Ga4AlSb4As (space group Imm2)
functional: TPSSh
calculated minimum direct energy gap: 0.788 eV

RbLiZnO2 (space group P3m1, #156)
functional: WC
calculated minimum direct energy gap: 1.743 eV